DFT results

DD-r2SCAN gives the Sb<sub>Ga</sub> defect in beta-gallium oxide (Ga site surrounded by 6 O atoms averaging 2.00 Å away, m<sub>tot</sub>(q = +2) = 0 μB, m<sub>tot</sub>(q = +1) = 1 μB) (remark: one charge is never the lowest (negative U)) a mass-weighted displacement ΔQ between charge states +2 and +1 of 2.10 amu^½ Å and a peak atomic displacement for the +2/+1 charge-state pair of 0.20 angstrom.